- CrO3 (chromic anhydride) [Ama2], neutral point defect V_{O} (site 3 of 3), 32-atom host supercell: rVV10 net spin magnetic moment per cell 2 μ_B, maximum site-projected spin moment 0.479 μ_B
- ordered MoSe0.5Te1.5 [P3m1], point defect Bi_{Te} (site 2 of 3), doped with 16.7% bismuth: rev-vdW-DF2 (remark: doubtful) net spin magnetic moment per cell 0.125 μ_B, maximum site-projected spin moment 0.088 μ_B
- lead iron niobium oxide Pb2FeNbO6 [Pmm2], point defect N_{O} (next to 2 Nb), doped with 16.7% nitrogen: r²SCAN (remark: not the ground state; doubtful: the moment doesn't fit the electron count, so bands are partly filled on this k-mesh) net spin magnetic moment per cell 4.122 μ_B, maximum site-projected spin moment 3.441 μ_B
- GeSiN2O [Cm], point defect Sb_{Si}, 1 of 6 replaced: GGA-PBE net spin magnetic moment per cell 1 μ_B, maximum site-projected spin moment 0.192 μ_B